[HSE06] Al4GeO4 (space group Cmc2_1): ρ = 2.893 g/cc, ⟨d_NN⟩ = 1.858 Å, lattice parameter a = 6.206 Å, b = 9.054 Å, length of lattice vector c = 9.993 Å, avg. NN distance at the Ge site (4 neighbors) = 2.356 Å
[r2SCAN+D3(BJ)] V2Sn3S6Se4 (space group P3m1), +1% uniaxial strain along [11-20]: lattice parameter a = 3.589 Å, length of lattice vector c = 29.70 Å, ρ = 4.805 g/cc, ⟨d_NN⟩ = 2.487 Å, minimum first-shell distance around Se = 2.525 Å, maximum first-shell Se–neighbour separation r_max = 2.684 Å
[PBEsol] BaSr2Ti3O9 (space group P-3m1), +0.8% uniaxial strain along [11-20] (remark: doubtful): directionally averaged hole effective mass (harmonic mean) = 1.128 m₀
[r2SCAN] SbAlO3 (space group Cm): computed energy gap = 2.96 eV
[PET-MAD-S 1.6 (machine-learned potential)] ScAg2O4 (space group I4_1/a), -1.5% uniaxial strain along [001]: V/N = 11.4 Å3/atom
[rev-vdW-DF2] HfPtVS6 (space group P-31m): V/N = 19.6 Å3/atom
[PBEsol] Ti3VC3N (space group R3m): density of states N(E) averaged over approximately E_F ± 0.2 eV = 0.335 states/eV per atom, Voigt–Reuss–Hill shear modulus = 211.4 GPa, Hill-averaged Young's modulus = 510.4 GPa, c11 = 564.5 GPa, c12 = 137.6 GPa, c13 = 167.6 GPa
[PBEsol] Hf2Pt2Co2ZnGa (space group P-4m2), +1.5% uniaxial strain along [110]: V/N = 14.7 Å3/atom
[SevenNet-l3i5 (machine-learned potential)] InGaAs2 (space group P-4m2), on the lattice of InGaSb2: incompressibility = 18 GPa
[PBEsol] Cs4IrS4 (space group C2/m), +3% uniaxial strain along [100], other dimensions held (remark: not the ground state): net magnetization = 0.33 μB per atom
[rVV10] C7H6Cl4N2O2 (space group Cc), at 4 GPa: computed energy gap = 2.55 eV
[HSE06+D3] Kr (space group Fm-3m), at 2 GPa: computed energy gap = 8.85 eV; vs observed: Kr (solid) at ambient pressure: band gap 11.6 eV (direct)